Computed values

Ag2S [Cmcm], (010) surface, 13.9 Å film / r2SCAN meta-GGA / ionisation energy 6.09 eV